Ga2Hf5C3 (space group #166), (10-10) in-plane biaxial strain of -0.8%; DFT-r2SCAN; strain normal to the (10-10) plane 0.378 %
Al4Ga3InN2Sb6 (space group #8); DFT-PBEsol; formation energy 0.0 eV/atom
ordered In0.75Al0.25Sb (space group #2), ordered, space group C2/m, 42% unlike pairs; DFT-PBEsol; lattice constant a 4.155 Å; lattice constant b 7.290 Å; lattice constant c 7.380 Å; density 6.754 g/cm³; mean distance to the nearest neighbour 2.911 Å
C2HCl5 (space group Pnma), +0.8% uniaxial strain along [001]; SCAN0; computed band gap 7.2 eV
C5H6N2O4 (space group P-1), +3% biaxial strain in the (010) plane, other dimensions held; DFT (LDA); computed smallest direct gap 3.187 eV
Pt5ScAs (space group #123); revTPSS; computed band gap 0.0 eV
Al3Rh2Fe (space group #123); DFT-PBEsol; elastic constant C44 129.1 GPa; Poisson's ratio (Hill average) 0.253; longitudinal speed of sound in a polycrystal 7.013 km/s; transverse speed of sound in a polycrystal 4.032 km/s; elastic Debye temperature 573.8 K
Fe7CoB4 (space group #38); PET-OMat-S (machine-learned potential) (remark: without LO-TO splitting); highest zone-center phonon frequency 543 cm-1
MnCrSe4 (space group #12); SOGGA (remark: doubtful: it includes the strain energy of another functional's geometry); formation energy -0.4 eV/atom
PbIr3Ca2 (space group #166); rSCAN; density of states within about 0.2 eV of the Fermi level 0.823 states/eV per atom
CoScBaO6 (space group #149); DFT-r2SCAN; net magnetic moment 0.4 μB/atom
Pt6CuSb (space group P4/mmm), P4/mmm order with 33% unlike pairs; rev-vdW-DF2; density of states within about 0.4 eV of the Fermi level 0.740 states/eV per atom
InSiTe3 (space group #162), (0001) in-plane biaxial strain of -0.5%; HSE06+D3; volume 31 Å³/atom
NbK3O8 (space group #121); DFT-PBEsol; volume 15 Å³/atom
Ga2Ni5Mn (space group #139); MS-PBEl (remark: not the ground state; doubtful: it includes the strain energy of another functional's geometry); formation energy -0.3 eV/atom
Ir8Ni (space group I4/mmm); SevenNet-l3i5 (machine-learned potential); lowest optical phonon at the zone centre (negative if imaginary) 86.87 cm⁻¹